Calculations on MnCoPtAl (space group F4̄3m, cubic) with r2SCAN yield a total magnetic moment per atom of 1.25 μB per atom.